Calculated properties

chalcopyrite SnCdAs$_{2}$
functional: r2SCAN+rVV10
shear modulus: 25 GPa
elastic modulus (E): 66 GPa
expt.: Young's modulus 75.3 GPa

ordered Hf$_{0.5}$Zr$_{0.5}$Zn (Fm$\bar{3}$m)
functional: DFT-r2SCAN
calculated density: 9.24 g/cm^3
ΔE vs. competing phases: 19 meV atom⁻¹
cohesive energy (E$_{coh}$): 4.03 eV/atom
Fermi-level density of states: 0.18 per eV per atom

Sr$_{6}$P$_{3}$N (P2$_{1}$/c), (010) surface plane
functional: DFT-r2SCAN
valence band maximum below the vacuum level: 2.38 eV

MgCaGeO$_{4}$ (Pnma), (120) surface plane
functional: DFT-r2SCAN
surface energy: 1.23 J/m²

V$_{16}$FeBi$_{15}$O$_{64}$ (I$\bar{4}$m2)
functional: DFT-r2SCAN
formation energy per atom: -2.10 eV/atom

Ag$_{4}$LiSb (Cmmm)
functional: DFT-r2SCAN
calculated E$_{gap}$: 0.00 eV

CuCaAs$_{2}$ (Pnma), (410) surface plane
functional: the study of adsorption in HSE06+D4 (starting from r2SCAN's structures)
ΔE$_{ads}$ of H (HSE06-D4): -0.18 eV

Ga$_{15}$Cu$_{32}$Sc$_{16}$Si (Im$\bar{3}$m)
functional: DFT-r2SCAN
calculated density: 6.92 g/cm^3
ΔE vs. competing phases: 28 meV atom⁻¹
cohesive energy (E$_{coh}$): 4.09 eV/atom
Fermi-level density of states: 0.36 per eV per atom

Nb$_{3}$C (Pmmn), (100) surface plane
functional: DFT-r2SCAN
r2SCAN-calculated energy of nondissociative adsorption of H$_{2}$O: -0.88 eV

VSe$_{2}$ (P6$_{3}$/mmc), ISPIN = 1
functional: r2SCAN+rVV10
calculated density: 5.85 g/cm^3
cohesive energy (E$_{coh}$): 4.24 eV/atom
Fermi-level density of states: 0.942 per eV per atom

Os$_{2}$Ho$_{5}$Te$_{2}$ (Cmcm), (001) surface plane
functional: DFT-r2SCAN
surface energy: 0.75 J/m²

Sr2Ga2O5 (Pbca)
functional: r2SCAN+rVV10
net magnetic moment μ: 0.00 μB/atom